Computed values

formula, system, functional, remark, result
4H-SiC, "complex of a vanadium substitutional on silicon and a silicon antisite on the carbon site, 4H polytype, charge +2, spin 1/2, on the hexagonal site of C and the hexagonal site of Si, about Cs symmetry, nucleus: C with 4 Si at 1.89 to 1.95 Å and 1 V at 2.14 Å, 2.14 Å from the atom with the most spin, mean of 2 alike", HSE, -, isotropic HFCC for ¹³C -5.26 MHz; ¹³C anisotropic hyperfine parameter b (A∥ = a + 2b) 2.96 MHz; spin density integrated over the atom's Voronoi cell 0.032 electrons; PAW-sphere p spin population of the atom 0.011 electrons
cubic diamond (C), "substitutional osmium atom, charge -1, spin 1/2, about C3v symmetry, nucleus: C with 3 C at 1.50 Å and 1 Os at 1.82 Å, 1.82 Å from the atom with the most spin", r2SCAN on HSE06 geometries, in a test radical the isotropic part was over 25% off the all-electron value, isotropic HFCC for ¹³C 93.4 MHz; ¹³C anisotropic hyperfine parameter b (A∥ = a + 2b) 21.8 MHz